Simulation summary

Q: What does r²SCAN ΔSCF give for the complex formed by a vacancy on the O sublattice and an interstitial H atom (V_O–H_i) in tetragonal rutile tin dioxide (charge +1, atom: Sn with 5 O at 2.03 to 2.06 Å and 1 H at 2.12 Å, 2.1 Å from the defect) (remark: such values missed their lab check, which had only other elements; the H fills the vacancy)?
A: The Sn 3d XPS chemical shift relative to the defect-free host is 0.59 eV, the initial-state Sn 3d binding-energy shift with respect to the pristine crystal is 0.74 eV and the core-hole screening component of the tin 3d XPS chemical shift vs. the defect-free crystal is -0.15 eV.